Calculated properties

Q: What does r2SCAN give for Ta3Nb8 intermetallic (#12)?
A: The DOS(EF) (with SOC) is 1.36 per eV per atom and the cohesive energy per atom with spin-orbit coupling (SOC) is 6.67 eV per atom.